[r2SCAN+U] CaV2O4 in P21/c: formation energy from the elements = -2.81 eV atom⁻¹
[r2SCAN for the defects, against the other code's G0W0 band edges] Ca6O8Sn in #225: p-type pinning level above the G0W0 valence band edge = 2.60 eV, E_CBM(G0W0) − E_F at the n-type doping limit = 0.64 eV
[anisotropic Eliashberg theory in PBEsol] GaGe3Ti2 in #38: anisotropic Eliashberg T_c = 0.0 K
[DFT (r2SCAN)] Co3Ga2Ge in #65: formation energy from the elements = -0.10 eV atom⁻¹
[anisotropic Eliashberg theory in r2SCAN] A15 Mo3Ge in Pm-3n: anisotropic Migdal–Eliashberg critical temperature T_c (r²SCAN, SOC-corrected where applicable) = 1.5 K
[r2SCAN with independent particles and HSE06's gap, where absorption reaches 1 per μm] Al2BaO7Sb2 in #155, gap: HSE06, wavelength: 589, thickness: 500 (remark: by direct transitions alone, 0.29 eV above the indirect gap): E(α = 1 μm⁻¹) = 4.78 eV
[DFT (r2SCAN)] RuSc2Zn3 in #166: r2SCAN square-wire resistivity ρ (w = 8 nm, T = 300 K) = 31.3 uOhm cm
[DFT (r2SCAN)] hercynite (Al2FeO4): net spin moment = 0.00 μB per atom
[DFT (r2SCAN)] BrGaGe in #63: bulk modulus = 18 GPa
[r2SCAN+rVV10] Mg3HgO4 in Pm-3m, (211) surface: surface energy per unit area = 0.67 J/m^2
[r2SCANh] Li2MgGeO4 in Pmn21: net spin moment = 0.00 μB per atom
[the Boltzmann equation for a metal (on r2SCAN's electron-phonon coupling, with PBEsol's spin-orbit correction)] CuLaPtSn2 in #11: conduction-electron mean free path at room temperature calculated with r2SCAN plus any correction for spin-orbit interaction = 7.4 nm, phonon-limited electrical resistivity at room temperature (r2SCAN, including any spin-orbit correction) = 23.52 uOhm cm, r2SCAN resistivity of a square wire of width 8 nm at room temperature, including any spin-orbit correction = 33.9 uOhm cm, Drude relaxation time at room temperature (r2SCAN, with any spin-orbit correction) = 9.6 fs, resistivity anisotropy ρ_max/ρ_min = 2.09, intrinsic (phonon-limited) resistivity along the easy transport direction at room temperature = 19.05 uOhm cm
[r2SCAN+DMFT at 600 K] Y2Ru2O7 in Fd-3m, double counting: following, bands: r2scan, kelvin: 600: change in resistivity ρ on lowering the assumed scattering rate from Γ to Γ/10 = 7 %, S²σ (paramagnetic, DMFT, T = 600 K) = 0.1 μW/(cm K²), paramagnetic-state electron thermal conductivity at 600 K from dynamical mean-field theory = 0.9 W/mK
[Boltzmann equation in the hybrid HSE06] LaPr3Al4O12 in R32: fractional contribution of the wave-like channel to κ_ph at room temperature (BTE, HSE06 force constants) = 14.62 %, ratio of maximum to minimum directional lattice thermal conductivity at room temperature from the Boltzmann transport equation with HSE06 = 1.40, smallest principal value of the HSE06 BTE lattice thermal conductivity tensor at room temperature = 6.29 W/mK, mean frequency-normalised phonon linewidth at room temperature from HSE06 Boltzmann transport = 2.48 %, Tr(κ_ph)/3 at room temperature at the HSE06 level = 7.1 W/mK
[DFT (r2SCAN)] MnP-type GePt in #62, (210)-oriented surface: work function Φ = 5.01 eV
[DFT (r2SCAN)] F5Mn3O in #65: cell volume per atom = 12.3 Å3/atom
[DFT (r2SCAN)] Nd3Mg3AgCd2 in P-62m: volumetric mass density = 5.90 g/cm³, E_hull (compound itself excluded from the hull) = 3 meV atom⁻¹, DOS at E_F = 0.99 per eV per atom
[r2SCAN+rVV10] Sr3Ge2O7 in P21/c, (11-1) surface: surface energy per unit area = 0.93 J/m^2
[DFT (r2SCAN)] Cd3MnTe4 in Pmm2: cell volume per atom = 34.4 Å3/atom
[DFT (r2SCAN)] K2O8RbTbV2 in #164 (remark: 4f moments left out): net spin moment = 0.00 μB per atom
[r2SCAN+U] Ag2CuFeO4 in #10: MFP above which phonons contribute half of κ_L at room temperature from the Boltzmann transport equation with r²SCAN+U = 49.1 nm, four-phonon contribution to the total scattering rate of heat-carrying phonons at room temperature (BTE, r2SCAN+U) = 17.6 %
[r2SCAN+rVV10] Mg2O3Zn in #164: formation energy from the elements = -2.55 eV atom⁻¹
[DFT (r2SCAN)] Ba3Ir in #193, (11-20)-oriented surface: surface energy per unit area = 0.25 J/m^2
[r2SCAN+rVV10] Rb2Te3Zr in #14: volumetric mass density = 4.70 g/cm³, E_hull (compound itself excluded from the hull) = -30 meV atom⁻¹, cohesion energy = 3.75 eV atom⁻¹